tetragonal La2ScCu in P4mm, on the lattice of La2ScAg / PBEsol / resistivity times mean free path, ρλ (in the basal plane): 10.31 10⁻¹⁶ Ω m² / resistivity times mean free path, ρλ (along c): 17.48 10⁻¹⁶ Ω m²